Calculated properties

At the DFT-r2SCAN level, the (01-12) surface of AcGaGe (P-3m1) shows a γ_surf of 0.8 J m⁻². At the DFT-PBE level, CrB-type nickel monoboride (110) (nonmagnetic calculation) shows a vacuum work function of 4.8 eV. At the DFT-HSE06 level, CuRaN (No. 63) shows a calculated E_gap of 0.1 eV. According to our DFT code (PBEsol), Si: silicon with 2 C, 1 Ge and 1 H added, and 1 Si removed, in charge state −1, structure e996e9 has an energy relative to the initial configuration of -0.40 eV. According to G0W0 from r²SCAN, before the exciton, cesium hexafluoronickelate(IV) (No. 225) has a calculated G0W0 band gap without excitonic effects of 5.93 eV. At the optB86b-vdW level, defect chalcopyrite CdGa2Se4 (I-4) shows a formation energy from the elements of -0.6 eV/atom. According to r²SCAN+rVV10, double perovskite barium indium niobate has a magnetic moment of 0.0 Bohr magnetons per atom. According to DFT-r2SCAN, europium(III) fluoride (No. 194) has a ρ_calc of 7.07 g/cm³, a decomposition energy (negative if stable) of 27 meV atom⁻¹ and an atomization energy per atom of 5.17 eV/atom. In experiments on EuF3 (Pnma), the density is 6.79 g/cm³. According to VASP (PBEsol), SnO2, doped with 10^15.2 cm⁻³ Al, grown at 800 °C with anion share 1 and 10^−1 bar of hydrogen, annealed at 750 °C (remark: hydrogen from H2 or its compound with the anion, whichever gives it the lower chemical potential; an upper limit) has a log10(compensating charge concentration [cm^-3]) of 12. According to DFT-r2SCAN, Pt5SbP (No. 123) has a calculated E_gap of 0.0 eV. At the DFT-r2SCAN level, Pt3Ba (No. 141) shows a ρ_calc of 13.51 g/cm³, a decomposition energy (negative if stable) of 53 meV atom⁻¹, an atomization energy per atom of 5.43 eV/atom and a density of states at the Fermi energy of 0.41 per eV per atom. According to DFT-r2SCAN, SrLi2O2 (No. 164) has a shear modulus G of 57 GPa and a Young's modulus of 141 GPa. According to DFT-r2SCAN, VMgNaO4 (No. 62) has a formation energy from the elements of -2.7 eV/atom. At the DFT-PBE level, TcTa (211) (No. 221) shows a vacuum work function of 3.9 eV. At the the learned potential PET-MAD (on structures that it relaxed and DFT didn't) level, CsCl-type cesium hydride (ion: H, by: vacancy) shows a vacancy-mediated H migration barrier (MLIP) of 0.35 eV and a H vacancy migration barrier for 3D diffusion (machine-learning potential) of 0.35 eV. At the DFT-r2SCAN level, ZrBaTeO6 (No. 149) shows a formation energy from the elements of -2.5 eV/atom. At the DFT-r2SCAN level, PtY2Lu (No. 33) shows a formation energy from the elements of -0.8 eV/atom. According to our DFT code (PBE), the niobium Σ5(310) tilt boundary with carbon and hydrogen impurities has an excess energy per unit grain boundary area of 0.630 J m⁻², an average segregation energy of -0.644 eV per solute and a solute embrittlement potency (EP) of -0.187 eV per solute. According to DFT-r2SCAN, CaThSc2Si2 (P21/m) has a formation energy from the elements of -0.6 eV/atom. At the RPBE level, Ni2MgEr2 (110) (No. 127) shows a DFT-RPBE N2 dissociation barrier starting from the gas-phase molecule of 0.20 eV, a dissociation barrier of adsorbed N2 (RPBE) of 0.54 eV, an adsorption energy of intact N2 (RPBE) of -0.59 eV and an E_ads(dissociated N2, adjacent fragments, RPBE) of -1.56 eV. At the DFT-r2SCAN level, AuPtMg (511) (No. 65) shows a γ_surf of 1.3 J m⁻². According to DFT-r2SCAN, Nd2CaN2Se (No. 194) has a formation energy from the elements of -1.7 eV/atom. At the DFT code (PBEsol) level, InP: InP with 2 C and 2 O added, and 1 In and 1 P removed, in charge state −2, structure e66998 shows an energy relative to the initial configuration of 0.60 eV. According to DFT-PBE, NiAs-type PtSb (No. 194) has a magnetic moment of 0.0 Bohr magnetons per atom.